Calculations on the reaction Co* + WCl6(g) → [1 W in Co's place, with 4 Cl adsorbed]* + CoCl2(g) at a top Co atom (originally bonded to 5 O) on clean (100) surface of CoO (1.42 nm² cell) with HSE06-D3(BJ)//r²SCAN+rVV10 (remark: not checked against measurements) yield a reaction energy ΔE of the surface conversion of -3.45 eV.
Calculations on the reaction Al* + GeCl4(g) → [1 Ge in Al's place, with 1 Cl adsorbed]* + AlCl3(g) at a top Al atom (originally bonded to 3 O) on bare α-Al2O3(0001) (1.37 nm² cell) with RPBE//r²SCAN+rVV10 (remark: not checked against measurements) yield a reaction energy ΔE of the surface conversion of -0.22 eV.